r2SCAN-D4/SMD//B3LYP-D4 run on solution-phase oxidation by ClO⁻ of the Ge–Si linkage in GeH(SiH₃)₂–SiH₃ (a cluster mimicking SiGe, with water as solvent), 3 further explicit waters, etchant at 1 mol/L, multistep oxidation (remark: this method missed its lab check; the change with temperature is unreliable; only the oxidant's O transfer was searched, and its Cl transfer may be much faster; ωB97M-V's barriers for Ge and SiGe are far above those from measured etch rates) finished: per-bond log10 TST rate (rate in s⁻¹) for 1 M etchant at T = 80 °C = 5.4